DFT results

At the harmonic transition-state theory on RPBE//rev-vdW-DF2 level, the reaction O3* → O2* + O* on Rh(211) precovered with 1.7 (MeCp) per nm² (1.78 nm² cell) (remark: an adsorbed state may be short-lived; it may split as it lands; the layer has a lower arrangement that the search missed; no saddle was found on the path) shows a base-10 logarithm of the forward reaction rate constant in s⁻¹ at 200 °C of 10.0, a base-10 logarithm of the forward reaction rate constant in s⁻¹ at 300 °C of 10.6 and a base-10 logarithm of the forward reaction rate constant in s⁻¹ at 400 °C of 11.1.
According to DFT (PBEsol), substoichiometric polar Pca2_1 Hf₀.₅Zr₀.₅O₂ with uncompensated oxygen vacancies occupying 1.56% of the O sublattice (Hf₁₆Zr₁₆O₆₃ SQS (one configuration), (001) film strained biaxially by +2%, collective polarization reversal with role reversal of polar and spacer layers) (remark: the same calculation in r2SCAN+rVV10 missed its lab check; real films switch at far lower fields) has an intrinsic coercive field from the maximum slope of the switching path, forward of 26.8 MV/cm and an intrinsic coercive field from max. dE/dP along the path, backward switching of 21.8 MV/cm.
At the hybrid DFT (HSE06) level, vanadium (V, which isn't a vacancy) on Y's site in cubic Y2O3 (space group Ia-3) (on the Y site with 6 O neighbours at a mean 2.28 Å, net spin 1 μB at charge +3 and 0 μB at charge +2) (remark: such values missed their lab check) shows an effective vibrational quantum ħΩ at charge +3 along the generalized coordinate Q between charge states +3 and +2 of 30 meV, an E_rel (q = +2, from the q = +3 geometry) of 1.35 eV, a S (q = +2, from the q = +3 geometry) of 38, an effective vibrational quantum ħΩ at charge +2 along the generalized coordinate Q between charge states +3 and +2 of 31 meV and a full width at half maximum of the emission band at 0 K for electron capture at charge +3 of 0.55 eV.
According to r²SCAN ΔSCF on r²SCAN+rVV10 geometries, a Cl atom (in Cl4Mo; bonded to Mo, and to 3 Ti of the surface; one of 3 alike) of the adsorbed product of the step MoCl5 → MoCl4* + Cl* on bare (0001)-oriented titanium surface (adsorbed at an areal density of 0.84/nm²) (remark: not checked against measurements; the product may have lower forms) has a Cl 2p3/2 binding energy shift relative to Cl bonded to H in gas-phase HCl (work function of the adsorbate-free surface added) of -2.78 eV, a Cl 2p3/2 BE shift, initial-state part (adsorbate-free surface WF added, reference: Cl bonded to H in gas-phase HCl) of 1.42 eV and an electronic relaxation part of the work-function-corrected chlorine 2p3/2 XPS shift vs. Cl attached to H in HCl vapour (Φ of the adsorbate-free surface added) of -4.20 eV.
At the HSE06 on r²SCAN geometries level, an O atom (bonded to 3 Ga at 1.84 to 1.98 Å) (the lower in coupling of 2 such) in amorphous form of Ga₂O₃ (pristine structure from quench run 5) (remark: such values missed their lab check; a learned potential made the glass) shows a NQCC C_Q for ¹⁷O of 4.92 MHz.
According to HSE06 ΔSCF on r²SCAN+rVV10 geometries, a surface N atom (bonded to 3 Al, and to C of the adsorbate; 0.1 Å above the adsorbate-free surface's top heavy atom) beside intact adsorbed CF2 on bare AlN(10-10) (coverage 1.08 per nm²) (remark: its lab check passed, but had no case like this; at best metastable, as a reacted form is lower) has a N 1s core ionization energy (relative to the vacuum level of the surface with no adsorbate, calibrated using one experimental peak) of 402.65 eV and an E_B(N 1s) − E_B(substrate N 1s) of 1.52 eV.
At the DFT (r2SCAN) level, K diffusion via vacancies in NiSi₂ (space group Fm-3m) (substituting for Si, as a complex with a vacant Si site) (remark: not checked against measurements; activation energies built on it missed their lab check) shows a migration barrier in all three dimensions of 2.44 eV and a highest saddle-point energy for solute jumps, relative to the most stable solute–vacancy pair of 2.44 eV.
At the DD-r²SCAN level, a defect pair of a vanadium interstitial and Au on a lattice site in diamond cubic Si (space group Fd-3m) (M_tot = 2 μ_B at q = +2, M_tot = 1 μ_B at q = +1) (remark: may be a broken-symmetry spin state; such barriers missed their lab check, and real ones can be far lower) shows a classical barrier for hole capture at charge state +1 (configuration-coordinate diagram) of 0.00 eV and a non-radiative hole-capture barrier by Marcus theory, starting from charge state +1 of 0.00 eV.
At the ωB97M-V//ωB97X-D3(BJ) level, gaseous Cr(CO)3(PF3) (name: tricarbonyl(trifluorophosphine)chromium) (remark: not checked against measurements) shows an adiabatic electron affinity E_ea of 1.82 eV.
At the r²SCAN with HSE06 band edges level, a N interstitial in ordered ZnSe₀.₂₅S₀.₇₅ (space group P-43m) (ordered alloy) (remark: a lower state may be missing) shows a highest stable defect charge state of 1 e and a lowest stable charge state q of -1 e.
At the hybrid DFT (HSE06) level, Ge on C's site next to S on C's site in C (space group Fd-3m) (charge -1, spin 1/2, about Cs symmetry, nucleus: Ge with 3 C at 1.77 to 1.78 Å and 1 S at 1.98 Å, part of the defect, 2.71 Å from the atom with the most spin) (remark: the isotropic part lacks core polarization) shows a ⁷³Ge Fermi contact hyperfine interaction of -14.5 MHz and a b(⁷³Ge) (hyperfine tensor with A∥ = a + 2b) of -0.33 MHz.
According to r²SCAN molecular dynamics, one impact of a neutral 25 eV Ar atom on hydroxylated monoclinic HfO2(001), with 7.6 bridging OH per nm², after adding 7.6 HF per nm² (normally incident, aimed 1.80 Å from H at height 0.1 Å and 0.96 Å from F at depth 0.9 Å, substrate temperature 0 K, depths relative to the highest substrate atom, negative above it) (remark: the total energy wasn't well conserved; one trajectory, not a mean) has a kinetic energy (KE) of the bombarding particle after 39.6 fs of 4.01 eV, a kinetic energy (KE) of the bombarding particle after 59.1 fs of 0.83 eV, a kinetic energy (KE) of the bombarding particle after 130.5 fs of 0.64 eV, a kinetic energy (KE) of the bombarding particle after 189.2 fs of 1.05 eV, a kinetic energy (KE) of the bombarding particle after 214.9 fs of 1.24 eV and a kinetic energy (KE) of the bombarding particle after 263.4 fs of 1.27 eV.
At the r²SCAN+rVV10 level, polar Pca2₁ Hf₀.₅Zr₀.₅O₂ with cation-site fractions of 6.25% Zn and 6.25% W (zero pressure, one Hf₁₄Zr₁₄Zn₂W₂O₆₄ SQS) shows a mean atomic charge of Zn from Bader analysis of 1.41 e, a mean atomic charge of Hf from Bader analysis of 2.73 e, a mean atomic charge of Zr from Bader analysis of 2.69 e, a mean atomic charge of W from Bader analysis of 3.14 e and a mean atomic charge of O from Bader analysis of -1.33 e.
According to hybrid DFT (HSE06), a substitutional Sr impurity at the In site in ZnInGaO₄ (space group R3m) (remark: the host's gap may be too narrow; not checked against measurements) has a (+/-) defect level above the top of the valence band of 0.60 eV and a (+/-) defect level below the bottom of the conduction band of 2.46 eV.
At the rev-vdW-DF2 level, molybdenum acetylacetonate Mo(acac)3 on molybdenum (110) precovered with zinc at 14.3 atoms/nm² (1.75 nm² cell, acac: acetylacetonate) shows a d_max(C-C) within the adsorbate of 1.50 Å, a d_max(Mo-O) within the adsorbate of 2.05 Å and a d_max(C-O) within the adsorbate of 1.30 Å.
At the HSE06 (partly with r²SCAN force constants) + T-matrix and Boltzmann transport level, a substitutional Co impurity at the Zn site in wurtzite ZnO (space group P6₃mc) (q = +1, S = 4/2, n_def = 1×10²⁰ cm⁻³, without phonon–carrier scattering, orientational average) (remark: the same calculation in r2SCAN missed its lab check on dopants that give free carriers; the defect's scattering is probably a little low; leaves out scattering by the defect's spin or reorientation; the change in the bonds probably reaches beyond the atoms calculated) shows a phonon thermal conductivity at 300 K with defect-induced force-constant changes but no mass difference of 49.0 W m⁻¹ K⁻¹.
At the DFT (r2SCAN) level, an O atom (bonded to 1 In and 3 Zn at 1.92 to 2.10 Å) in amorphous phase of In-Ga-Zn-O with 1:3:6 cation stoichiometry (pristine structure from quench run 6) (remark: such values missed their lab check; a learned potential made the glass) shows a NQCC C_Q for ¹⁷O of 2.80 MHz and a quadrupole asymmetry parameter η of 0.89.
According to DFT (r2SCAN), Mg_Si at the C core of the vacancy-type Frank partial in SiC (space group P6₃mc) (4H polytype, b = 1/4[0001], line direction ⟨11-20⟩, fault plane (0001), lowest-energy core found, one defect every 12.3 Å along the line) has a nearest-neighbor distance of Mg at the dislocation core, charge state -1 of 2.06 Å, a Loewdin partial charge of the magnesium atom at the dislocation core, for overall defect charge -1 of 1.59 e, a Hirshfeld μ(Mg), core site, charge state -1 of 0.01 Bohr magnetons, a distance of the lowest-energy site from the dislocation core centre, charge state -1 of 0.8 Å and a Voronoi excess volume, before segregation, of its most favourable core site at charge -1 of -1.9 %.
According to r²SCAN+rVV10 with HSE06 band edges, a substitutional Bi impurity at the Ga site in zinc-blende GaSb has a lowest stable charge state q of 0.00 e.
At the hybrid DFT (HSE06) level, a substitutional vanadium impurity at the In site in ordered In₀.₂₅Al₀.₇₅As (space group P-43m) (ordered structure, atoms exchanged with the bulk elements) (remark: a hybrid suits this metal reservoir poorly; not checked against measurements) shows a formation energy ΔE_f with the Fermi level at the center of the bandgap of 0.09 eV, a lowest-formation-energy charge state at midgap of 0.00 e, a formation energy at the VBM for charge state 0 of 0.09 eV and a formation energy at the VBM for charge state -1 of 1.59 eV.
At the DFT (r2SCAN) level, Mo₃Si (space group Pm-3n) (Cr₃Si-type crystal, [111] tensile test, cell otherwise free to relax) (remark: not checked against measurements) shows an engineering tensile strain at peak stress of 20 %.
At the RPBE level, a defect pair of a substitutional N impurity at the S site and a substitutional N impurity at the S site in 2H-MoS₂ (2H polytype, at the measured lattice, charge 0, D3h symmetry, local vibrational mode: the 3rd highest of 4, 2-fold degenerate) (remark: the structure may be metastable in r2SCAN) shows a harm. freq. of 643 cm-1.
At the DFT (r2SCAN) level, Ru substituting for Si at the (211) twin boundary in C11b WSi2 (one solute atom per 0.85 nm²) (remark: not checked against measurements; the solute relaxes over 1 Å off that site) shows a lowest segregation energy, referenced to a substitutional site in bulk WSi₂ (negative values favour segregation) of -2.80 eV.
At the DFT (r2SCAN) level, an O atom (bonded to 4 In; 2.93 Å from the defect) at two interstitial H from a split H2 (charge 0; as one H on metal and a hydroxyl; the metals nearest to either H are In at 1.8 Å, Ga at 2.3 Å, In at 2.7 Å, In at 2.7 Å and In at 2.8 Å) in a-In-Ga-O (cation ratio In:Ga = 1:1) (remark: not checked against measurements; a learned potential made the glass; with the core hole its sign may differ) shows an O 1s BE shift (initial state only) vs. mean O BE of the defect-free film of 0.27 eV and an O 1s binding energy shift in the initial-state approximation, relative to the same atom without the defect of -0.06 eV.